Within SevenNet-0 (machine-learned potential), a neutral In vacancy in Ni₂MnIn [Fm3̄m] (32 atoms per supercell, pure elements as reference) is found to have a formation energy E_f of 1.42 eV. MnFe₂ [Fmmm] was studied in PET-OMat-S (machine-learned potential) (remark: without LO-TO splitting), where its highest Γ-point phonon frequency equals 278 cm^-1.